## sublimation Zn2(C10H24N3O)2(Et)2(s) → Zn2(C10H24N3O)2(Et)2(g) (C10H24N3O has SMILES CN(C)CC([O-])(CN(C)C)CN(C)C), molecular solid, P1̄, 1 f.u. per primitive cell
rev-vdW-DF2 results
remark: this method missed its lab check on differences between like compounds; this functional's sublimation energies depend on the pseudopotentials
sublimation energy excluding zero-point and thermal contributions: 172.3 kJ/mol
solid-to-gas enthalpy change at 298 K: 169.3 kJ/mol
negative of the intermolecular lattice energy: 176.9 kJ/mol
single-molecule energy change on optimisation in vacuo from the solid-state geometry: -4.6 kJ/mol

## wurtzite AlN with Mg on 16.7% of the cation sites and Si on 16.7% of the cation sites, (0001) film at -1% biaxial strain, one quasi-random Al32Mg8Si8N48 cell, single domain
DFT (LDA) results
remark: not checked against measurements
C11: 383 GPa
C12: 151 GPa
C13: 112 GPa
C33: 364 GPa
C44: 103 GPa

## amorphous Ga-Zn oxide (Ga:Zn = 1:5), Ga atom (bonded to 4 O; 2.95 Å from the defect) at an O vacancy holding two H (charge 0; as two H on metals; the missing O was bonded to 2 Ga and 1 Zn; nearest metals Ga at 1.7 Å, Zn at 1.9 Å, Ga at 2.9 Å, Zn at 3.4 Å and Zn at 3.6 Å)
DFT (r2SCAN) results
remark: not checked against measurements; a learned potential made the glass; includes a lasting rearrangement of the glass; with the core hole its sign may differ
initial-state gallium 1s core-electron binding energy minus its mean value in the film without defects: -0.20 eV
Ga 1s BE shift (initial state only, same atom, defective minus pristine): -0.23 eV

## dissociation of gas-phase SnCl⁺ into Sn⁺ and Cl
ωB97M-V//ωB97X-D3(BJ) results
remark: not checked against measurements
energy of dissociation at 0 K: 3.77 eV

## a-InGaZnO₄ (low density, 5.24 g/cc), Zn atom (bonded to 4 O at 1.94 to 2.06 Å) (the lower in coupling of 2 such), undefected host, quenched structure no. 4
LAK on r²SCAN geometries results
remark: such values missed their lab check; a learned potential made the glass
nuclear quadrupole coupling constant C_Q of ⁶⁷Zn: 12.3 MHz

## the aqueous equilibrium [Cu(H2O)4]⁺ + NH3 ⇌ [Cu(NH3)(H2O)2]⁺ + 2 H2O
LC-ωPBE-D3(BJ)/SMD//B3LYP-D4 with no outer waters results
remark: the same calculation in ωB97M-V/SMD missed its lab check; the method's mean absolute error on like measurements is 8.8 log units
log10 of the complex formation constant at 25 °C: 10.6

## bare Cu(111), inhibitor layer of benzenethiol (bound by PhSH → C6H5S* + ½ H2), 1.48 nm² cell
rev-vdW-DF2//r²SCAN+rVV10 results
remark: r2SCAN+rVV10 missed its lab check on layers' densities and losses; the full layer is bonded otherwise than a lone molecule
saturation density of molecules, until sites are exhausted or further molecules bind over 1.2 eV more weakly than the first: 5.4 molecules per nm²

## non-crystalline Ga₂O₃, Ga atom (neighbours O at 1.84, 1.98, 1.98 and 2.01 Å; H at 1.60 Å; nearest metal Ga at 2.92 Å; 1.6 Å from the defect) at an O vacancy holding two H (charge 0; as two H on metals; the missing O was bonded to 3 Ga; nearest metals Ga at 1.6 Å, Ga at 1.8 Å, Ga at 2.7 Å, Ga at 2.8 Å and Ga at 3.4 Å)
HSE06 ΔSCF on r²SCAN geometries results
remark: not checked against measurements; a learned potential made the glass
Ga 2p XPS binding energy shift vs. the mean over Ga atoms in the defect-free film: 0.04 eV

## an isolated pair of neutral Fe and Kr atoms, lowest electronic state found, the interaction energy over the bare nuclei's repulsion
scalar-relativistic r²SCAN results
remark: not checked against measurements
screening function of the repulsive pair potential at 1.2 Å: 0.00418
screening function of the repulsive pair potential at 1.3 Å: 0.00297
screening function of the repulsive pair potential at 1.4 Å: 0.00212
screening function of the repulsive pair potential at 1.5 Å: 0.00151
screening function of the repulsive pair potential at 1.6 Å: 0.00108
screening function of the repulsive pair potential at 1.8 Å: 0.000551

## GaP (gallium monophosphide) (F4̄3m), glide on (110) with slip vector 1/2[11̄0]
HSE06 on r²SCAN geometries results
remark: not checked against measurements
unstable SFE with both in-plane and out-of-plane relaxation: 1675 mJ/m²

## rock-salt magnesium monoxide, substitutional Pb on the Mg site, Δμ_i = 0 for all elements, relative to the elemental phases
hybrid DFT (HSE06) results
remark: not checked against measurements
energy of defect formation with the Fermi level at the gap centre: 7.58 eV
stable charge state q at midgap E_F: 0.00 e
formation energy (charge +2, Fermi level at VBM): 1.59 eV
formation energy (charge +1, Fermi level at VBM): 4.48 eV
formation energy (charge 0, Fermi level at VBM): 7.58 eV

## a-SiO₂ with an OH site density of 4.1 sites/nm², reaction O-[C6H12BO2]* + MoO2Cl2 → O-MoOCl2(O[C6H12BO2])* at a full inhibitor layer of pinacolborane (bound by HBpin + H* → BC6H12O2* + H2; 2.8 per nm²), 1.45 nm² surface unit cell
rev-vdW-DF2//r²SCAN+rVV10 results
remark: not checked against measurements; one patch of a glass that a learned potential made; the reference layer relaxed to a lower form; the slab has a lower form
E(adsorbed products) − E(separated reactants): -0.02 eV

## Ga(NH₂)⁺ formation via neutral loss of NH₂ from Ga(NH₂)₂⁺ in the gas phase
ωB97M-V//ωB97X-D3(BJ) results
remark: not checked against measurements
energy of dissociation at 0 K: 3.48 eV

## isolated neutral B–Zn atom pair, different orbitals for different spins, lowest state found
scalar-relativistic r²SCAN results
⟨S²⟩ at 0.1 Å: 0.76
⟨S²⟩ at 0.125 Å: 0.76
⟨S²⟩ at 0.15 Å: 0.76
⟨S²⟩ at 0.2 Å: 0.76
⟨S²⟩ at 0.25 Å: 0.76
⟨S²⟩ at 0.3 Å: 0.76

## the reaction Ni(tmeda)Cl2* + Al(N(CH3)2)2* → Ni(tmeda)Cl* + Al(N(CH3)2)2Cl* on Al/Ni-terminated NiAl(110), tmeda: tetramethylethylenediamine
rev-vdW-DF2 results
remark: this method puts whole depositions too far uphill
surface reaction energy ΔE, each adsorbate in its own cell: -1.71 eV

## w-aluminium nitride, O in an interstitial position, q = 0
DFT (r2SCAN) results
Q_Al (Bader, single atom at r = 4.0 Å from the defect centre): 2.40 e
Q_N (Bader, single atom at r = 4.3 Å from the defect centre): -2.41 e

## oxygen-deficient tetragonal HfO₂ (P42/nmc), 1.56% of O sites vacant with no charge compensation, pseudomorphic to the polar phase's (111) plane biaxially strained by +2%, adopting its own minimum-energy orientation, Hf₃₂O₆₃ cell
r²SCAN+rVV10 results
remark: the tetragonal cell is distorted, and is tetragonal only on average
CN_eff(Hf): 6.4
mean Hf bond length: 2.127 angstrom
CN_eff(O): 3.3
mean O bond length: 2.128 angstrom

## dissociation of adsorbed N₂H₄ to adsorbed NH₂NH and H on Rh(111) with 1.9 preadsorbed acetylacetonate ligands per nm², 1.57 nm² cell, acac: acetylacetonate
harmonic transition-state theory on RPBE//rev-vdW-DF2 results
remark: the barrier may be too high, as the path starts above the reactants' lowest state
log10 of the forward rate coefficient in s⁻¹ at 200 °C: 3.6
log10 of the forward rate coefficient in s⁻¹ at 300 °C: 5.5
log10 of the forward rate coefficient in s⁻¹ at 400 °C: 6.8
log10 of the reverse reaction rate per site in s⁻¹ at unit coverages and 300 °C: 4.7

## alpha-titanium carbosilicide
DFT-PBEsol results
remark: not checked against measurements
(ħω_p,a)²: 18.2 eV²
squared Drude plasma frequency (ħω_p)² along c: 15.7 eV²

## bare TiN(100), reaction acetone → C3H5O* + H* (by C-H scission, with the H going to the surface's N), 1.16 nm² cell, gas at 10 Pa
transition-state theory on rev-vdW-DF2//r²SCAN+rVV10 results
remark: this method missed its lab check on sticking probabilities; its electronic state is in doubt; with estimated vibrations
log10 of the first-order rate constant for reaction of the adsorbed species, in s⁻¹, at 250 °C: 6.2

## breaking of the Si-Si bond by HF in aqueous solution (SiGe modeled as the cluster SiH₂(OH)-Si(SiH₃)(GeH₃)₂), with 3 extra explicit water molecules and 1 M etchant, via an associative route
PBE0-D3(BJ)/SMD//B3LYP-D4 results
remark: this method missed its lab check; in ωB97M-V/SMD it lies below a neighboring minimum, so is no barrier from that side
ΔG(separated reactants → H-transfer TS3) at 25 °C: 48.3 kJ/mol

## Ga-site Si with added H close to the a-HfO₂/a-InGaZnO₄ interface, 2.8 Å from interface 1 on the amorphous InGaZnO₄ side
hybrid DFT (HSE06) results
remark: one site in one model; includes a wider rearrangement of the stack; not checked against measurements
H binding energy with E_F at the valence band edge of a-InGaZnO₄ (free-atom reference, positive = bound): 5.58 eV
E_b(H) at E_F = midgap of a-InGaZnO₄ (vs. free H atom, E_b > 0 means bound): 4.27 eV
energy released on binding a free H atom, with the Fermi level at the conduction-band minimum of amorphous InGaZnO₄: 2.96 eV

## a-InGaZnO (In:Ga:Zn = 3:2:1), Ga atom (bonded to 4 O at 1.83 to 1.87 Å), undefected host, quenched structure no. 1
HSE06 on r²SCAN geometries results
remark: such values missed their lab check; a learned potential made the glass
⁷¹Ga quadrupolar coupling constant C_Q: -15.5 MHz

## diamond cubic Si (Fd-3m), Mo on Si's site, charge 0, spin 1, about Td symmetry, nucleus: Mo with 4 Si at 2.44 to 2.45 Å, part of the defect and with the most spin
PBEsol on HSE06 geometries results
remark: not checked against measurements
⁹⁵Mo quadrupolar coupling constant C_Q: 0.00 MHz